Computed values

Within PBE, a nanosheet of SrHfS$_6$ is found to have a mean distance to the closest neighbouring atom of 2.642 Å, an out-of-plane distance between the outermost atoms of 8.489 Å, a unit-cell parameter a of 3.660 Å and a mean first-shell distance at the S site of 2.840 Å.